HfSSe (space group P3m1), point defect Sb_S (site 3 of 3), 1 in 12 by DFT-PBE (remark: doubtful) => net magnetic moment of the simulation cell (spin only) 0.000 Bohr magnetons, max. atomic spin moment m_s 0.000 Bohr magnetons
HfZrTi2O8 (space group Pm), point defect N_O (site 7 of 8), 1 in 16 by DFT (r2SCAN) => net magnetic moment of the simulation cell (spin only) 1 Bohr magnetons, max. atomic spin moment m_s 0.571 Bohr magnetons
SnGeS4 (space group P-3m1), point defect P_S (next to 3 Ge), 1 in 16 by rev-vdW-DF2 => net magnetic moment of the simulation cell (spin only) 0.937 Bohr magnetons, max. atomic spin moment m_s 0.225 Bohr magnetons
ilmenite-type MnTiO3, point defect Nb_Ti, 1 in 8 by DFT-PBEsol (remark: doubtful: the moment doesn't fit the electron count, so bands are partly filled on this k-mesh) => net magnetic moment of the simulation cell (spin only) 0.763 Bohr magnetons, max. atomic spin moment m_s 4.243 Bohr magnetons
KCoO2 (space group Cmme), Ca substituting for K, 1 in 8 by DFT-PBEsol (remark: doubtful) => net magnetic moment of the simulation cell (spin only) 0.177 Bohr magnetons, max. atomic spin moment m_s 2.513 Bohr magnetons
In4GaP5 (space group Cm), neutral point defect Ga_i, 30-atom cell by DFT (LDA) (remark: doubtful) => net magnetic moment of the simulation cell (spin only) 0.000 Bohr magnetons, max. atomic spin moment m_s 0.000 Bohr magnetons
BiSbSe3, neutral Bi-on-Se antisite (next to 3 Bi) in a sheet, under +1.5% of biaxial strain in its plane, 35-atom cell by DFT-PBEsol (remark: doubtful) => net magnetic moment of the simulation cell (spin only) 0.314 Bohr magnetons, max. atomic spin moment m_s 0.024 Bohr magnetons
orthorhombic LiInSe2, neutral point defect Li_In, 32-atom cell by DFT-PBEsol (remark: doubtful: the moment doesn't fit the electron count, so bands are partly filled on this k-mesh) => net magnetic moment of the simulation cell (spin only) 1.228 Bohr magnetons, max. atomic spin moment m_s 0.147 Bohr magnetons
Al3SbP2 (space group Cc), neutral point defect Vac_P (site 2 of 2), 36-atom cell by DFT (LDA) (remark: doubtful) => net magnetic moment of the simulation cell (spin only) 0.218 Bohr magnetons, max. atomic spin moment m_s 0.058 Bohr magnetons
Na3CaYSe4 (space group P-43m), point defect Pb_Y, 1 in 4 by DFT-PBEsol => net magnetic moment of the simulation cell (spin only) 1 Bohr magnetons, max. atomic spin moment m_s 0.123 Bohr magnetons
ScIn2GaO6 (space group R3), neutral Sc vacancy, 40-atom cell by r²SCAN+D3(BJ)-ATM => net magnetic moment of the simulation cell (spin only) 3 Bohr magnetons, max. atomic spin moment m_s 0.594 Bohr magnetons
perovskite CsCdF3, point defect O_F, 8.33% O by DFT-PBE => net magnetic moment of the simulation cell (spin only) 1 Bohr magnetons, max. atomic spin moment m_s 0.920 Bohr magnetons
calcite-type AlBO3 (space group R-3c), Hg substituting for Al, 1 in 8 by DFT (r2SCAN) => net magnetic moment of the simulation cell (spin only) 1 Bohr magnetons, max. atomic spin moment m_s 0.195 Bohr magnetons
AlGaTe2, point defect Pb_Ga in a sheet, 20% Pb by DFT (r2SCAN) => net magnetic moment of the simulation cell (spin only) 1 Bohr magnetons, max. atomic spin moment m_s 0.109 Bohr magnetons
InGaSSe (space group P-6m2), point defect P_S, 1 in 8 by PBEsol+D3(BJ) (remark: doubtful: the moment doesn't fit the electron count, so bands are partly filled on this k-mesh) => net magnetic moment of the simulation cell (spin only) 0.512 Bohr magnetons, max. atomic spin moment m_s 0.048 Bohr magnetons
BaSi6N8 (space group Imm2), point defect C_N (site 1 of 3), 12.5% C by DFT (r2SCAN) => net magnetic moment of the simulation cell (spin only) 1 Bohr magnetons, max. atomic spin moment m_s 0.338 Bohr magnetons
In4Se3S (space group P3m1), Ge substituting for In (site 1 of 4), 1 in 16 by PBE+D3(BJ) (remark: doubtful: the moment doesn't fit the electron count, so bands are partly filled on this k-mesh) => net magnetic moment of the simulation cell (spin only) 0.667 Bohr magnetons, max. atomic spin moment m_s 0.089 Bohr magnetons
Rb2Cs2PCl (space group R-3m), point defect S_Cl, 1 in 4 by DFT-PBEsol (remark: doubtful) => net magnetic moment of the simulation cell (spin only) 0.001 Bohr magnetons, max. atomic spin moment m_s 0.000 Bohr magnetons
TiS2, neutral point defect Vac_S in a sheet, 48-atom cell by DFT (r2SCAN) (remark: doubtful: the moment doesn't fit the electron count, so bands are partly filled on this k-mesh) => net magnetic moment of the simulation cell (spin only) 1 Bohr magnetons, max. atomic spin moment m_s 0.072 Bohr magnetons
TaSbO5 (space group Pm), neutral H interstitial, 28-atom cell by revPBE => net magnetic moment of the simulation cell (spin only) 1 Bohr magnetons, max. atomic spin moment m_s 0.877 Bohr magnetons
Ge3SiO8 (space group P2/m), point defect N_O (site 3 of 4), 12.5% N by r²SCAN+D3(BJ) => net magnetic moment of the simulation cell (spin only) 1 Bohr magnetons, max. atomic spin moment m_s 0.323 Bohr magnetons
Mg2SiO4 (space group P-3m1), point defect N_O (site 1 of 2), 1 in 24 by r²SCAN+D4 => net magnetic moment of the simulation cell (spin only) 1 Bohr magnetons, max. atomic spin moment m_s 0.478 Bohr magnetons
HfZrSi2O8 (space group I-4m2), point defect B_Si (site 2 of 2), 1 in 8 by DFT (LDA) => net magnetic moment of the simulation cell (spin only) 1 Bohr magnetons, max. atomic spin moment m_s 0.192 Bohr magnetons
IrPt2Cu3 (space group P3m1), point defect Ga_Pt (next to 6 Cu and 6 Pt), 25% Ga by DFT-PBE (remark: doubtful: the k-mesh, or the interpolation on it, may be too coarse) => net magnetic moment of the simulation cell (spin only) 0.733 Bohr magnetons, max. atomic spin moment m_s 0.417 Bohr magnetons